Ag<sub>7</sub>Cu (space group I4/mmm, tetragonal)
functional: r²SCAN+rVV10
density of states within about 0.4 eV of the Fermi energy: 0.265 states/eV per atom